DFT results

Q: What does r2SCAN give for Te-site S in the core of the 30° Te-core Shockley partial in cubic CdTe (#216) (Burgers vector 1/6⟨112⟩, line direction ⟨110⟩, glide plane (111), lowest-energy core found, one defect per 18.5 Å of line)?
A: The nearest-neighbor distance of S at the dislocation core, charge state 0 is 2.49 Å, the Löwdin charge on S at the dislocation core in charge state 0 is -1.07 e, the lowest-energy site to core center distance (q = 0) is 2.2 Å and the Voronoi excess volume, before segregation, of its most favourable core site at charge 0 is 4.8 %.